First-principles data

According to PET-OMat-S (machine-learned potential), BaNbP2 in R-3m has a single-crystal elastic constant C44 of 67.63 GPa, a Hill-averaged Poisson ratio of 0.262, a speed of sound (longitudinal, polycrystalline) of 5.090 km/s, a transverse elastic wave velocity in the polycrystal of 2.892 km/s and a Debye temperature ΘD from the average sound velocity of 337.5 K.